Simulation summary

compound	space group	system	theory	remark	result
MgSnF6	P-31c	-	HSE06+BSE	-	binding energy of the lowest direct exciton 2.374 eV; energy of the lowest bright exciton 5.539 eV; onset of strong absorption (10 per μm) 5.409 eV; reflectance at 589 nm 4.088 %; refractive index at 589 nm 1.507
Ti2Rh4Ni2B	#139	-	PBEsol	-	energy of formation -0.65 eV per atom
Cs2AsGeH	#11	-	r2SCAN+rVV10	-	mean distance from the Cs site to its first shell of neighbours 2.905 Å
Pt2NiGa	#123	-	PBEsol	without LO-TO splitting	top optical phonon 234 cm⁻¹
Hg2GeTe4	#82	under biaxial strain of -3% in the (100) plane	MACE-MPA-0 (machine-learned potential)	-	energy relative to the unstrained cell 5.833 meV/atom; mean in-plane stress, positive in tension -0.914 GPa
SrBi2S4	#166	R-3m site ordering, fraction of unlike pairs = 20%	LDA	doubtful: it includes the strain energy of another functional's geometry	energy relative to the R-3m order with 40% unlike pairs 158.7 meV/atom
CrFe6Ni7	#123	at 1.5 GPa	PBEsol	-	volume 10.6 Å³ per atom
C4Br4S3	#2	-	HSE06+D3	-	longest distance from Br to its first shell of neighbours 2.207 Å